Computed values

According to PBEsol, Y3Ge6N11 (space group P4bm) has a cell parameter a of 10.23 Å, a lattice parameter c of 5.097 Å, a density of 5.331 g/cm³ and a mean nearest-neighbour distance of 1.902 Å. According to HSE06@PBE, NbSbO5 (space group Cc) (-2.4% biaxial strain in the (001) plane) has a calculated band-gap energy of 3.97 eV.